Compound	Space group	Theory	Largest screened d-shell local moment in the paramagnetic phase [μB]	Largest instantaneous d-shell moment m_inst [μB]	m*/m_band
TaNb	Cmme	PBEsol+DMFT	0.145	1.742	1.064